Q: What does r2SCAN + SOC give for Pt2SnS6 (C2/m)?
A: The valence-band spin splitting Δ_v is 0.00 meV, the VB spin-splitting coefficient α is 0.00 eV Å, the conduction-band spin splitting is 0.00 meV and the linear spin-splitting coefficient of the conduction band is 0.00 eV Å.

Task: estimate the r2SCAN+U result for K₂UTaO₆ (Fm-3m).
Answer: B_0 173 GPa

Task: estimate the r2SCAN result for BaZnGa (P-1).
Answer: reflectance trough wavelength 520 nm and reflectance at the dip 44 %

Q: What does r2SCAN+U+rVV10 give for K₃Cu₂Br₂Cl₅ (I4/mmm)?
A: The Br quadrupolar coupling magnitude is 201 MHz and the highest-frequency Br NQR line is 100 MHz.

Q: What does r2SCAN+rVV10 give for CsRbAg₂HfSe₄ (P2)?
A: The n(Cs 5p) per atom summed over filled states is 6.0, the cesium 5p band centre (filled states only, valence band top at zero) is -8.25 eV, the n(Rb 4p) per atom summed over filled states is 6.0, the rubidium 4p band centre (filled states only, valence band top at zero) is -11.06 eV, the n(Ag 4d) per atom summed over filled states is 9.8 and the silver 4d band centre (filled states only, valence band top at zero) is -3.50 eV.

Q: What does r2SCAN give for Ag7Au5 (Pmm2)?
A: The n(Ag 4d) per atom summed over filled states is 9.9, the occupied Ag 4d band centre relative to E_F is -4.71 eV, the n(Au 5d) per atom summed over filled states is 9.8 and the occupied Au 5d band centre relative to E_F is -4.32 eV.

Task: estimate the r2SCAN result for Ti₂CoIr (Fm-3m).
Answer: formation enthalpy -0.73 eV per atom

Q: What does r2SCAN give for CoNi₃P₂ (Ibam)?
A: The Bader partial charge averaged over Co sites is 0.12 e, the Bader partial charge averaged over Ni sites is 0.23 e and the Bader partial charge averaged over P sites is -0.41 e.

Q: What does r2SCAN give for Ta₂GeC (P6₃/mmc)?
A: The cell volume per atom is 14.1 Å^3/atom.

Task: estimate the r2SCAN result for Eu3UO6 (R-3).
Answer: unscreened plasma frequency 0.30 eV, √⟨v_F²⟩ 0.22 ×10⁵ m/s, product of resistivity and mean free path 132 ×10⁻¹⁶ Ω m², smallest intraband plasma frequency 0.28 eV, largest principal plasma frequency 0.31 eV and resistivity–mean free path product along the best axis 126 ×10⁻¹⁶ Ω m²

Q: What does r2SCAN+U give for MnTeO₄ (Cmmm)?
A: The Mn 3d PDOS at E_F (states/eV/Mn atom) is 0.37, the Te 5s PDOS at E_F (states/eV/Te atom) is 0.049, the Te 5p PDOS at E_F (states/eV/Te atom) is 0.007 and the O 2p PDOS at E_F (states/eV/O atom) is 0.10.

Task: estimate the r2SCAN result for Y₅Tc₂O₁₂ (C2/m).
Answer: n(Y 4d) per atom summed over filled states 1.2, yttrium 4d band centre (filled states only, valence band top at zero) -3.59 eV, n(Tc 4d) per atom summed over filled states 4.7, technetium 4d band centre (filled states only, valence band top at zero) -4.33 eV, n(O 2p) per atom summed over filled states 4.9 and oxygen 2p band centre (filled states only, valence band top at zero) -3.43 eV

Task: estimate the r2SCAN result for Ba2TbAg5S6 (C2/m).
Answer: b-axis electron effective mass 0.34 mₑ, electron m* at 16° relative to [10−1] 0.57 mₑ and conduction-band effective mass at 21° from the normal to the (001) plane 1.7 mₑ

Task: estimate the r2SCAN result for the 237Np Mössbauer resonance in Zn₂NpO₂(PO₄)₂ (C2/m).
Answer: isomeric shift of Np referred to NpAl₂ -56 mm/s

Task: estimate the r2SCAN result for NiPd₂Pt (P4/mmm).
Answer: Ni 3d PDOS at E_F (states/eV/Ni atom) 0.88, Pd 4d PDOS at E_F (states/eV/Pd atom) 0.62 and Pt 5d PDOS at E_F (states/eV/Pt atom) 0.68

Q: What does r2SCAN+rVV10 give for La₆Bi₂SbSe₃ (C2/m)?
A: The nearest-neighbour bond length d(La–Se) is 3.10 Å, the nearest-neighbour bond length d(La–Sb) is 3.21 Å and the nearest-neighbour bond length d(La–Bi) is 3.24 Å.